{"compound": "HfCp(NMe2)3 adsorbed on bare Ir(111)", "system": "molecularly adsorbed at 0.98 per nm²", "method": "r²SCAN+rVV10", "shortest N-Ir bond length between adsorbate and surface [Å]": 2.18, "maximum change in Hf–C bond length upon adsorption [Å]": 0.154, "maximum change in Hf–N bond length upon adsorption [Å]": 0.130, "maximum change in C–N bond length upon adsorption [Å]": 0.023}